Simulation summary

Compound & Symmetry & Case & Theory & Result \\
\hline
Co2PtNi & I4/mmm & (100) surface, 5.4 Å film & PBEsol+DMFT & calculated band-gap energy 0.00 eV \\
TiNbMnRu (110) & F-43m, No. 216 & 6.5 Å thin film & PET-OMat-S (machine-learned potential) & E$_{surf}$ 2.50 J/m^2 \\
ordered In$_{0.5}$Ga$_{0.5}$S$_{0.5}$Se$_{0.5}$ & - & sheet & SOGGA & VBM depth below vacuum 5.87 eV \\
NbW$_3$Si$_8$ & P4/mmm, No. 123 & Sb$_{Si}$ (site 4 of 4), 1/32 substitution & HISS & electronic DOS in a window of about ±0.4 eV centered on the Fermi energy 0.141 states/eV per atom \\